{"formula": "Mo diffusion in bulk hcp Ru", "xc": "GGA-PBEsol", "remark": "the same calculation in r2SCAN missed its lab check", "migration barrier of the pair of substitutional Mo and a vacancy on Ru sites [eV]": 2.52}
{"formula": "elementary step HCHO* ⟶ HCO* + H* on a Rh(111) surface precovered with hexafluoroacetylacetonate at 1.3 nm⁻²", "case": "1.57 nm² cell, hfac: hexafluoroacetylacetonate", "xc": "harmonic transition-state theory on rev-vdW-DF2", "remark": "this method missed its lab check on clean surfaces' barriers; any barrier to entering the layer is left out", "log10 of the reaction probability per collision from the gas (300 °C, if the layer doesn't block it)": 0.0}
{"formula": "gallium nitride (GaN)", "case": "Ga-Cd pair (Gaᵢ–Cd_Ga), charge +1, spin 1/2, about Cs symmetry, nucleus: N with 4 Ga at 1.93 to 1.99 Å, 1.93 Å from the atom with the most spin", "xc": "HSE", "remark": "this charge is never the stable one", "net p spin on the atom (in its PAW sphere) [electrons]": 0.054}
{"formula": "amorphous In-Ga-Zn-O (In:Ga:Zn = 10:1:1)", "case": "O atom (neighbours In at 2.08 Å (which has 5 O), In at 2.18 Å (5 O), In at 2.25 Å (4 O), In at 2.37 Å (5 O); 2.96 Å from the defect) at an O vacancy holding one H (charge +1; as H on metal; the missing O was bonded to 2 In and 1 Ga; nearest metals In at 1.8 Å, In at 2.2 Å, Ga at 2.8 Å, In at 3.2 Å and In at 3.6 Å)", "xc": "HSE06 on r²SCAN geometries", "remark": "such values missed their lab check; a learned potential made the glass", "quadrupole coupling C_Q of ¹⁷O [MHz]": 2.22, "field-gradient asymmetry η": 0.48}
{"formula": "bare (110)-oriented Mo", "case": "band of the antisymmetric deformation of CH3 bonded to O (2 modes per cell) at the reacting site before the step OMe* → O* + CH3* (earlier: OMe is adsorbed alone), lateral cell size 1.1 nm²", "xc": "GGA-PBEsol", "remark": "such values missed their lab check in r2SCAN+rVV10", "harmonic wavenumber (intensity-weighted mean) [cm-1]": 1402}
{"formula": "hafnium oxide (HfO₂)", "sg": "Pca2₁", "case": "substitutional N on the O site, at the O site with 4 Hf neighbors (average distance 2.18 Å), spin moment 0 μB in the +5 charge state and 1 μB in the +4 charge state, with the +4 charge state in a metastable structure", "xc": "HISS", "remark": "it has rearranged away from the named sites; one charge is never the lowest (negative U); an unsure charge correction; a lower structure may be missing; this method missed its lab check", "transition level above valence band (+5/+4) [eV]": 4.50, "transition level below conduction band (+5/+4) [eV]": 2.47}
{"formula": "amorphous InGaZnO4 with 6.9 OH per nm²", "case": "band of the Ga-O stretch of O bonded to Ga and Si (mixed with the antisymmetric Si-Cl stretch of Cl bonded to Si; one mode per cell) at the reacting site before the step O-Si(SiCl3)Cl2* + H2O → O-Si(SiCl3)Cl(OH)* + HCl (earlier: Si2Cl6 binds at O-H and loses Cl as HCl; SiCl3 = trichlorosilyl), 1.2 nm² cell", "xc": "r²SCAN+rVV10", "remark": "one small patch, and a learned potential made the glass", "mean length of the stretching bonds [Å]": 1.814, "Cartesian force constant between the bond's two atoms (along the bond) [eV/Å²]": 15.3, "share of the named motion in the band [%]": 39}
{"formula": "Br-covered ZrN(100) at a coverage of 1.2 Br atoms/nm², starting from the clean surface", "case": "removal of one surface atom as ZrBr(g), lateral cell area of 0.84 nm²", "xc": "RPBE//r²SCAN+rVV10", "remark": "not checked against measurements; an upper bound", "removal energy (at the easiest site found, with any ligands taken from the surface) [eV]": 7.71}
{"formula": "the reaction AlH3(N(CH3)3)* → AlH3* + N(CH3)3* on Pt(111)", "xc": "r²SCAN+rVV10//rev-vdW-DF2", "remark": "this method puts whole depositions too far uphill", "reaction energy (each species adsorbed separately) [eV]": -3.71}
{"formula": "Lu7Pd2Te2", "sg": "Imm2", "case": "r2SCAN structure, axes a < c < b", "xc": "LAK", "ballistic conductance per area (across the (111) plane) [×10¹⁵ S/m²]": 0.415}
{"formula": "La₂Si₂O₇ glass", "case": "reaction La-O + HBr → La-Br + H-O of one molecule with one La-O bond, single typical site, bond length 2.52 Å, first shell of target La: 8 O, of leaving O: 1 Si and 3 La, angles to the bond at O: 96°, 113°, 125°", "xc": "PBE0-D3(BJ) on r²SCAN+rVV10 geometries", "remark": "a learned potential made the glass; the molecule falls apart with no barrier; the attacked bond doesn't fully break", "theoretical gap of the cell at Γ (in the product) [eV]": 6.31}
{"formula": "monoclinic HfO2(001) on amorphous SiO2", "case": "O atom (bonded to 2 Hf at 1.89 to 2.01 Å with an angle of 116°; 2.7 Å from the defect's centre; 0.3 Å into the monoclinic HfO2 from the interface) at interstitial H (charge -1; 0.4 Å into the monoclinic HfO2 from the interface) in a stack", "xc": "r²SCAN ΔSCF on HSE06 geometries", "remark": "atoms' shifts narrowly missed their lab check; one small model of the interface", "core-level O 1s binding-energy shift (relative to the same atom without the defect) [eV]": -0.48}
{"formula": "β-Si3N4(0001) with 6.0 NH2 and 6.0 NH per nm²", "case": "band of the wag of NH2 bonded to Si (one mode per cell) at the reacting site before the step N-H* + N-Hf(NH2)3* → (N)2Hf(NH2)2* + NH3 (earlier: HfCl4 binds at N-H and loses Cl as HCl, then NH3 replaces the grafted group's Cl with NH2, releasing HCl (three times)), 1.5 nm² cell", "xc": "r²SCAN+rVV10", "remark": "not checked against measurements; less sure, as it couples to atoms that were held", "infrared intensity (per cell, field normal to the surface) [km/mol]": 4.5}
{"formula": "iridium oxide (IrO₂)", "sg": "P4₂/mnm", "case": "dissolved Au, chemical-potential range limited by precipitation of the pure elements or by vacancies forming spontaneously, without other compounds as competing phases", "xc": "RPBE on r²SCAN geometries", "remark": "not checked against measurements; this route is in doubt", "equilibrium activation energy of diffusion as an interstitial, from its most stable site (Ir-rich) [eV]": 3.86, "equilibrium activation energy of diffusion as an interstitial, from its most stable site (O-rich) [eV]": 5.69}
{"formula": "amorphous In-Zn oxide (In:Zn = 1:2)", "case": "O atom (bonded to 2 In and 2 Zn; 3.39 Å from the defect) at interstitial H (charge +1; as a hydroxyl; nearest metals Zn at 2.4 Å, Zn at 2.5 Å, Zn at 2.5 Å, In at 2.6 Å and Zn at 2.6 Å)", "xc": "LAK on r²SCAN geometries", "remark": "such values missed their lab check; a learned potential made the glass", "quadrupole coupling C_Q of ¹⁷O [MHz]": 2.06}
{"formula": "amorphous In-Ga-Zn-O (In:Ga:Zn = 2:3:1)", "case": "O atom (neighbours Ga at 1.87 Å (which has 4 O), In at 2.15 Å (5 O), In at 2.18 Å (6 O); 2.6 Å from the defect) at an O vacancy (charge +2; the missing O was bonded to 1 In and 2 Ga; nearest metals Ga at 2.2 Å, In at 2.3 Å, Ga at 2.4 Å, Ga at 3.4 Å and Zn at 3.5 Å), spectral broadening 1 eV, measured ZnO peak used as the energy calibration standard", "xc": "LAK with a full core hole on r²SCAN geometries", "remark": "not checked against measurements; a learned potential made the glass", "peak cross-section of the O K-edge absorption (1st of 2 peaks) [Mb]": 1.31, "peak cross-section of the O K-edge absorption (2nd of 2 peaks) [Mb]": 0.82}
{"formula": "solid Ti(C12H21Si)2 (C12H21Si has SMILES Cc1c(C)c([Si](C)(C)C)[c-](C)c1C)", "case": "molecular crystal, space group Cmce, 2 formula units per primitive cell", "xc": "rev-vdW-DF2", "mean Ti-C bond length [Å]": 2.307, "shortest intermolecular C-H contact [Å]": 2.53, "shortest intermolecular H-H contact [Å]": 2.15, "shortest intermolecular C-C contact [Å]": 3.63}
{"formula": "monoclinic zirconia", "sg": "P2₁/c", "case": "substitutional Ti on the Zr site, spin-polarized, total moment 2 μB at charge state +2 and 1 μB at charge state +1", "xc": "HSE", "remark": "the same atoms are lower as another defect; the host itself traps this carrier about as well", "transition level above valence band (+2/+1) [eV]": 0.27, "transition level below conduction band (+2/+1) [eV]": 5.02}
{"formula": "oxygen interstitial defect in a-Ga-Zn-O, Ga/Zn = 5/1", "case": "where the defect of charge 0 is a peroxide species, first O coordinated to Ga at 1.98 Å and Zn at 2.02 Å, second to Ga at 1.89 Å and Zn at 2.06 Å, EF at the bottom of the conduction band, with respect to 1/2 O₂", "xc": "r²SCAN", "remark": "a learned potential made the glass; not checked against measurements, and a related check on crystals missed; one site in one model", "formation energy (charge -2) [eV]": -1.95}
{"formula": "adsorbed AsH₃ on hydroxylated bixbyite-type Y₂O₃(111), 3.1 bridging OH/nm²", "case": "coverage 0.52 × 10¹⁴ cm⁻², molecular state", "xc": "RPBE-D3//r²SCAN+rVV10", "remark": "not checked against measurements", "adsorption energy (negative if bound) [eV]": -0.41}
{"formula": "titanium (Ti)", "sg": "P6₃/mmc", "case": "interstitial Cl atom, in equilibrium with Cl₂ at 1 bar, compound phases excluded", "xc": "r²SCAN+rVV10 on rescaled r²SCAN geometries", "remark": "not checked against measurements; beyond the dilute limit, so only a formal value", "log10 of the solubility in Cl atoms per host atom (100 °C)": 5.9, "log10 of the solubility in Cl atoms per host atom (400 °C)": 1.1, "log10 of the solubility in Cl atoms per host atom (800 °C)": -1.1}
{"formula": "α-cristobalite SiO₂(101) surface with 4.9 single silanol groups/nm²", "case": "reaction O-Si(SiCl3)Cl2* + iPrOH → O-Si(SiCl3)Cl(OiPr)* + HCl (co-reactant's ligand exchange; following O-H* + Si2Cl6 → O-Si(SiCl3)Cl2* + HCl; the grafted Si is bonded to one O of the surface; SiCl3 = trichlorosilyl), periodic cell with a 1.63 nm² cross section", "xc": "HSE06-D3(BJ)//r²SCAN+rVV10", "remark": "not checked against measurements", "adsorption energy before reaction (negative if bound) [eV]": -0.87, "reaction energy (from the separated reactants to the separated products) [eV]": -0.28, "reaction energy (from the separated reactants to the adsorbed products, before desorption) [eV]": -0.80, "desorption energy of the gaseous product [eV]": 0.53}
{"formula": "amorphous In-Ga oxide (In:Ga = 1:2)", "case": "O atom (bonded to 2 In and 1 Ga; 3.77 Å from the defect) at an O vacancy (charge +2; the missing O was bonded to 2 Ga; nearest metals Ga at 2.2 Å, Ga at 2.7 Å, Ga at 2.9 Å, In at 3.4 Å and In at 3.5 Å)", "xc": "r²SCAN", "remark": "such values missed their lab check; a learned potential made the glass", "quadrupole coupling C_Q of ¹⁷O [MHz]": 5.26, "field-gradient asymmetry η": 0.11}
{"formula": "rock-salt phase of AlN containing 12.5 at.% Mg (cation basis) with a compensating N-site vacancy fraction of 4.17%", "case": "fully relaxed, single Al₄₂Mg₆N₄₆ SQS", "xc": "r²SCAN+rVV10", "remark": "this method missed its lab check", "energy relative to the wurtzite phase [meV per formula unit]": 195.3}
{"formula": "P diffusion into the Si-terminated TaSi₂(101̄2) surface", "case": "P areal density 1.0 nm⁻², initial state: most stable surface site, final state: most stable subsurface site no deeper than 2.15 Å", "xc": "rev-vdW-DF2", "remark": "not checked against measurements", "overall barrier (without zero-point energy) [eV]": 4.28}
{"formula": "dissociation of adsorbed SiCl₄ into adsorbed SiCl₃ and adsorbed Cl on the Si-terminated (111) surface of CoSi₂ precovered with 9.0 Cl per nm²", "case": "simulation cell of 1.12 nm² in the surface plane", "xc": "rev-vdW-DF2", "remark": "this method missed its lab check on clean surfaces' barriers; the surface itself rearranges; the barrier may be too high, as the path starts above the reactants' lowest state; the saddle has no imaginary mode on a rigid slab; the layer rearranges into a higher form than its reference, and a lower one may exist; may include a further rebuilding of the surface; the saddle is mainly another motion than the bond's breaking", "activation barrier from the adsorbed reactant [eV]": 3.25}
{"formula": "NbCl₃I₂ + HI → NbCl₂I₃ + HCl (gas-phase protonolysis)", "xc": "ωB97X-D3(BJ)", "Nb-I distance (new bond in the first product) [Å]": 2.60, "Nb-I Mayer bond order (new bond in the first product)": 1.26, "Hirshfeld charge on the Nb in the first product [e]": 0.55, "H-Cl distance (new bond in the second product) [Å]": 1.28, "H-Cl Mayer bond order (new bond in the second product)": 0.99}
{"formula": "rock salt AlN with Si on 2.08% of the cation sites and C on 2.08% of the anion sites", "case": "stress-free, one quasi-random Al47SiCN47 cell", "xc": "GGA-PBEsol", "remark": "the same calculation in r2SCAN+rVV10 missed its lab check", "energy relative to the wurtzite phase [meV per formula unit]": 232.3}
{"formula": "amorphous In-Zn-O with In:Zn = 1:5", "case": "Zn atom (bonded to 4 O; 2.83 Å from the defect) at interstitial H (charge +1; as a hydroxyl; nearest metals Zn at 2.4 Å, Zn at 2.4 Å, Zn at 2.5 Å, Zn at 2.8 Å and Zn at 2.8 Å)", "xc": "r²SCAN", "remark": "not checked against measurements; a learned potential made the glass; without the cell's charged background, about 0.2 eV higher per unit of positive charge; with the core hole its sign may differ", "initial-state Zn 1s binding-energy shift (relative to its element's mean in the defect-free film) [eV]": -0.05, "initial-state Zn 1s binding-energy shift (relative to the same atom without the defect) [eV]": 0.06}
{"formula": "vapor-phase Cr(C₆H₆)(CO)₃ splitting into neutral Cr(CO)₃ and C₆H₆ fragments", "xc": "B2GP-PLYP-D3(BJ)//ωB97X-D3(BJ)", "remark": "not checked against measurements; the double hybrid and the other functionals disagree; a ground state's spin is unsure", "bond dissociation energy at 0 K [eV]": 4.54}
{"formula": "h-boron nitride", "sg": "P6₃/mmc", "case": "H-N pair (Hᵢ–N_B), at the measured lattice, charge 0, spin 1/2, about Cs symmetry, nucleus: B with 3 N at 1.44 to 1.45 Å, 3.06 Å from the atom with the most spin, mean of 2 alike", "xc": "r²SCAN on HSE06 geometries", "remark": "in a test radical the isotropic part was over 25% off the all-electron value", "isotropic ¹¹B hyperfine coupling a [MHz]": -0.06, "axial ¹¹B hyperfine coupling b (A∥ = a + 2b) [MHz]": 0.71}
{"formula": "2H-WS₂:Tc (P63/mmc, [Tc] = 7.7×10²⁰ cm⁻³, 4.17% of W sites)", "case": "layered bulk, q = 0 dopants in a periodic supercell, cell fixed at the host r2SCAN+rVV10 lattice, dopant site mm2, spin-orbit coupling not included", "xc": "LAK on r²SCAN+rVV10 geometries", "remark": "not checked against measurements; another form is close in energy, and other methods may prefer it", "theoretical mean energy of the majority-spin Tc d level in the gap (above the valence band edge) [eV]": 0.62, "theoretical bottom of the majority-spin Tc d level in the gap (above the valence band edge) [eV]": 0.46, "theoretical top of the majority-spin Tc d level in the gap (above the valence band edge) [eV]": 0.69, "filling of the majority-spin Tc d level in the gap [%]": 100, "share on Tc of the majority-spin Tc d level in the gap [%]": 33}